According to DD-RSH-CAM, the nitrogen interstitial in fluorite CaF<sub>2</sub> has a d<sub>min</sub>(N–F), q = +3 of 1.32 Å, a d<sub>min</sub>(N–F), q = +2 of 1.32 Å, a d<sub>min</sub>(N–F), q = +1 of 1.32 Å, a d<sub>min</sub>(N–F), q = 0 of 1.39 Å, a d<sub>min</sub>(N–F), q = -1 of 2.48 Å and a d<sub>min</sub>(N–Ca), q = -2 of 2.29 Å.